At the DFT-r2SCAN level, Hg3Hf5 in No. 140 shows a crystallographic density Dx of 14.61 g/cc, an energy relative to the most stable decomposition products of 100 meV per atom, a cohesive energy of 4.21 eV/atom and a DOS at EF of 0.85 per eV per atom.

According to r²SCAN+D4, Sb3AsTe6 in No. 11 has a crystallographic density Dx of 5.90 g/cc and an energy relative to the most stable decomposition products of 39 meV per atom.